Calculated properties

w-aluminum nitride, B incorporated on the Al sublattice complexed with a N-site vacancy, charge +2, spin 1/2, about Cs symmetry, nucleus: N with 4 Al at 1.84 to 1.91 Å, 1.84 Å from the atom with the most spin, mean of 2 alike by PBEsol on HSE06 geometries => isotropic ¹⁴N hfcc 5.73 MHz, ¹⁴N dipolar HFCC A_dip (A∥ = A_iso + 2A_dip) 1.54 MHz, e²Qq/h (¹⁴N) 0.35 MHz, atomic spin population (Voronoi partitioning) 0.032 electrons
wurtzite gallium(III) nitride, In incorporated on the Ga sublattice complexed with a Ga-site vacancy, charge -1, spin 1, about Cs symmetry, nucleus: N with 2 Ga at 1.85 Å and 1 In at 2.04 Å, 3.3 Å from the atom with the most spin by DD-PBE0 on HSE06 geometries => isotropic ¹⁴N hfcc 8.42 MHz, ¹⁴N dipolar HFCC A_dip (A∥ = A_iso + 2A_dip) 3.02 MHz, e²Qq/h (¹⁴N) -1.23 MHz, atomic spin population (Voronoi partitioning) 0.130 electrons
h-boron nitride, Si incorporated on the B sublattice complexed with H at an interstitial site, at the measured lattice, charge +1, spin 1/2, about Cs symmetry, nucleus: N with 2 B at 1.43 to 1.44 Å and 1 Si at 1.69 Å, 1.69 Å from the atom with the most spin, mean of 2 alike by HSE06 (remark: this charge is never the stable one) => isotropic ¹⁴N hfcc 14.5 MHz, ¹⁴N dipolar HFCC A_dip (A∥ = A_iso + 2A_dip) 3.10 MHz, e²Qq/h (¹⁴N) -1.36 MHz, quadrupole asymmetry parameter 0.33, atomic spin population (Voronoi partitioning) 0.054 electrons, spin-up minus spin-down s occupation in the atom's PAW sphere 0.005 electrons